hydroxylated m-HfO2(-111) with terminal and bridging OH coverages of 2.3 and 2.3 nm⁻², C atom (in C3NiO3; bonded to O and Ni; one of 2 alike) of the adsorbed product of the step Ni(CO)4 → Ni(CO)3* + CO, at a coverage of 0.76/nm² by PBEsol ΔSCF on r2SCAN+rVV10 geometries (remark: its lab check passed, but had no case like this; the product may have lower forms; less sure, as electrons probably drifted into a level that the hole pulls down) => C 1s core ionization energy (relative to the vacuum level of the surface with no adsorbate, calibrated using one experimental peak) 292.36 eV